Calculated properties

Compound & Space group & System & Functional & Remark & Result \\
\hline
NbSiC2 & P3m1 & - & PET-OMAD-S (machine-learned potential) & - & min. optical phonon freq. at Γ (imag. as negative) 75.22 cm^-1 \\
SrTiPt₂Ga₂ & Imm2 & at 2 GPa & DFT-r2SCAN & - & mean atomic volume 19 Å^3/atom \\
InTe & - & 2D form, ε_biax = +1% in plane & DFT-PBE & - & average nearest-neighbor distance 2.859 angstrom; distance between the outermost atomic planes 5.557 angstrom; shortest center-to-vertex distance in the In coordination polyhedron 2.823 angstrom; longest center-to-vertex distance in the In coordination polyhedron 2.894 angstrom \\
Hf2ZrTaO8 & Pmm2 & - & MS2 & doubtful & density of states within about 0.4 eV of the Fermi energy 0.286 states/eV per atom \\